With r2SCAN+U, we obtain for MnF3 (manganic fluoride) (I4_122, tetragonal) a largest atomic moment of 3.27 μB, a magnetisation of 0.00 T and a lead of parallel spins over the best other order of -7 meV per magnetic atom. In the lab, MnF3 (monoclinic, C2/c) shows an ordered moment of 4 μB (for Mn, 4.2 K).
With r2SCAN, we obtain for Tl2Bi2SnSe6 (P-31m) a density of 6.88 g/cm³, an energy above competing phases of 41 meV/atom, a cohesive energy of 2.91 eV/atom and a states at Fermi level of 0.04 per eV per atom.
Calculations on Ag5Fe3O8 (R-3m) with r2SCAN+U yield a density of 6.70 g/cm³ and an energy above competing phases of 38 meV/atom.
With r2SCAN, we obtain for AlBiCaO4 (I4mm, tetragonal) a volume of 11.8 Å³/atom.
With r2SCAN, we obtain for Cu2Mg3S4 (P-43m, cubic) a volume of 19.7 Å³/atom.
With r2SCAN+rVV10, we obtain for Cl4SnSr (Pmc2_1, orthorhombic) a computed band gap of 3.35 eV.
Calculations on La2O2S3Sn (Cmc2_1, orthorhombic) with GW (G₀W₀@r2SCAN) yield a computed band gap of 3.24 eV.
With r2SCAN, we obtain for Na4NiO4 (P-1, triclinic) a largest atomic moment of 1.99 μB, a magnetisation of 0.00 T and a lead of parallel spins over the best other order of -11 meV per magnetic atom.
Calculations on Ba(BF4)2 (barium tetrafluoroborate) (C2/m, monoclinic) with HSE06 yield a net magnetic moment of 0.00 μB/atom.
With r2SCAN+U, we obtain for Mn3(BO3)2 (manganese orthoborate) (Cc, monoclinic) a density of 3.83 g/cm³ and an energy above competing phases of 21 meV/atom. In the lab, Mn3(BO3)2 (jimboite, Pnnm) shows a density of 4.09 g/cm³ (calculated from X-ray cell).
With r2SCAN+rVV10, we obtain for AlMn2O6Rb (Cmcm, orthorhombic) a density of 3.81 g/cm³, an energy above competing phases of 6 meV/atom and a cohesive energy of 5.30 eV/atom.
Calculations on AsSeYZr (R3m, rhombohedral) with r2SCAN yield a volume of 22.4 Å³/atom.